First-principles data

| compound | symmetry | system | method | remark | result | experimental value |
|---|---|---|---|---|---|---|
| Ga<sub>2</sub>GdSb | P4/mmm | - | HSE06 | - | net moment 1.8 μB/atom | - |
| CdScAlSe2Te2 | C2 | - | HSE06 | - | theoretical band gap 2.0 eV | - |
| HfZrTi2Se8 | - | sheet, -0.5% uniaxial strain in its plane, at right angles to a shortest lattice vector | r2SCAN | - | electron affinity 5.4 eV | - |
| Zn<sub>3</sub>Pt<sub>4</sub>Mg | I4/mmm | - | PBEsol | - | lowest optical phonon at the zone centre (negative if imaginary) 77.77 cm⁻¹ | - |
| SnBa<sub>5</sub>S<sub>6</sub> | C2/m | - | PBEsol | doubtful | mean electron mass 0.45 m_e | - |
| Sc2CrCu9 | P4/mmm | on the lattice of Sc2CrNi9 | r2SCAN | - | density of states within about 0.4 eV of the Fermi level 0.530 states/eV per atom; spin polarisation near the Fermi level -3.22 %; largest spin moment on one atom 3.426 μB | - |
| MnBeTe<sub>2</sub> | I-42d | - | r2SCAN | - | volume 27 Å³/atom | - |
| Zn<sub>3</sub>Hg<sub>2</sub>Cd<sub>3</sub>S<sub>8</sub> | P3m1 | -1.5% uniaxial strain along [0001] | PET-MAD-S 1.6+D3(BJ) (machine-learned potential) | - | volume 23 Å³/atom | - |
| Al<sub>2</sub>Sc<sub>2</sub>YN<sub>5</sub> | C2/m | -1% biaxial strain in the (001) plane | HSE06 | - | theoretical smallest direct gap 2.273 eV | - |
| Mg2HfBiO6 | R3 | -1.2% biaxial strain in the (0001) plane | LDA | - | density of states within about 0.2 eV of the Fermi level 0.478 states/eV per atom | - |
| Mn<sub>3</sub>B | Pnma | - | PBEsol | - | refractive index at 589 nm 3.784; refractive index at 193 nm 1.126 | - |
| GaGdO<sub>3</sub> | Pm-3m | - | MACE-MPA-0 (machine-learned potential) | - | bulk modulus 185 GPa | - |
| Ga4Al2N5P | Cm | at 2 GPa | r2SCAN | - | onset of strong absorption (10 per μm) 3.811 eV; reflectance at 589 nm 19.84 %; refractive index at 589 nm 2.606; extinction coefficient at 589 nm 0.036; refractive index at 193 nm 2.836; extinction coefficient at 193 nm 1.508 | - |
| FeB-type MnB | Pnma | spins up-down-up-down | r2SCAN | - | theoretical band gap 0.0 eV | MnB (Pnma): band gap 0 eV (a metal, no gap) |
| CoPt2Cu3 | Pmmm | +1.5% biaxial strain in the (001) plane | PBEsol | - | volume 13 Å³/atom | - |
| AlIn<sub>5</sub>Sb<sub>3</sub>As<sub>3</sub> | P3m1 | - | r2SCAN | - | bulk modulus 51 GPa | - |
| Pb4ZnS5 | I4 | on the lattice of Pb4CdS5 | HSE06 | - | theoretical smallest direct gap 1.874 eV; hole mass (harmonic mean over directions) 0.445 m_e | - |
| CsVAs2O7 | C2 | - | PBEsol | - | mean distance from the O site to its 2 nearest neighbours 1.857 Å | - |
| BiAlO3 | R3m | - | vdW-DF3-opt2 | - | mean electron mass 0.31 m_e | - |
| fcc Pt | - | - | PET-OMat-S (machine-learned potential) | - | bulk modulus 250 GPa | bulk modulus 277 GPa (fcc) |
| V3SnC | Cmcm | - | r2SCAN | - | energy of formation -0.3 eV/atom | - |
| PtRbO<sub>6</sub>I | P-31c | - | PBEsol | - | energy relative to the P312 order 0.002 meV/atom | - |
| Au<sub>3</sub>InO<sub>6</sub> | P-1 | - | LDA | - | hole mass (harmonic mean over directions) 1.890 m_e | - |
| ZrSeTe | I212121 | +1% uniaxial strain along [010] | PBEsol | - | onset of strong absorption (10 per μm) 1.545 eV; reflectance at 589 nm 38.32 %; refractive index at 589 nm 3.773; extinction coefficient at 589 nm 1.298; refractive index at 193 nm 1.481; extinction coefficient at 193 nm 1.251 | - |
| Al<sub>5</sub>Pt<sub>2</sub>Co<sub>2</sub>Rh | P4/mmm | - | HSE06 | - | net moment 0.2 μB/atom | - |
| NiIr<sub>2</sub> | Pnma | - | vdW-DF2 | - | density of states within about 0.4 eV of the Fermi level 1.368 states/eV per atom | - |
| SrPdNiGa5 | Imm2 | - | PET-OMat-S (machine-learned potential) | - | energy of formation -0.5 eV/atom | - |
| PtFe<sub>2</sub> | P-3m1 | - | optB86b-vdW | - | density of states within about 0.2 eV of the Fermi level 1.234 states/eV per atom; spin polarisation near the Fermi level -76.49 %; largest spin moment on one atom 2.797 μB | - |
| CdAgSbS<sub>4</sub> | P1 | - | r2SCAN50 | doubtful: it includes the strain energy of another functional's geometry | energy relative to the I-4 order 106.1 meV/atom | - |
| Mo<sub>2</sub>Ta | Fd-3m | - | PBEsol | without LO-TO splitting | top optical phonon 370 cm-1 | - |
| TiMoReS6 | P3m1 | at 4 GPa | r2SCAN+rVV10 | - | theoretical band gap 0.0 eV | - |
| Rh<sub>5</sub>Ru<sub>5</sub>Cr<sub>2</sub> | P4mm | P4mm order with 62% unlike pairs | rVV10 | - | theoretical band gap 0.0 eV | - |